DFT results

With HSE06, we obtain for Al-site Be (BeAl) in 2H-aluminium nitride (charge 0, spin 1/2, about C3v symmetry, nucleus: N with 3 Al at 1.88 to 1.89 Å, with the most spin) a smallest-magnitude principal value of the ¹⁴N hyperfine tensor of -12.8 MHz, an intermediate-magnitude principal value of the ¹⁴N hyperfine tensor of -12.8 MHz, a ¹⁴N hyperfine A-tensor eigenvalue with the largest absolute value of 93.5 MHz and a part of the ¹⁴N hyperfine constant a_iso due to core-electron spin polarization of -35.2 MHz.